Computed values

CHfNTa [P4/mmm, tetragonal]; r2SCAN; net magnetic moment 0.00 μB per atom
K$_{2}$P$_{3}$ [Fmmm, orthorhombic]; HSE06+D3; net magnetic moment 0.00 μB per atom
Ba$_{7}$Cu$_{4}$La$_{16}$O$_{40}$Pt$_{4}$Sn [P1, triclinic]; r2SCAN+U (remark: the magnetic order is undecided); net magnetic moment 0.06 μB per atom
VFe [Fd-3m]; r2SCAN; net magnetic moment 0.49 μB per atom [experiment: VFe (CuZn type, Pm-3m): saturation moment per atom = 0.49 μB (0 K, ordered state)]
Hg5Te4S [I-4]; r2SCAN+rVV10; net magnetic moment 0.00 μB per atom
Zr3Co8Cu [R3m]; r2SCAN; net magnetic moment 0.80 μB per atom
CaPd$_{4}$Si$_{2}$ [P4$_{2}$/mnm, tetragonal]; r2SCAN; net magnetic moment 0.00 μB per atom
Ca$_{16}$FeO$_{32}$Si$_{7}$ [P1, triclinic]; r2SCAN (remark: the magnetic order is undecided); net magnetic moment 0.07 μB per atom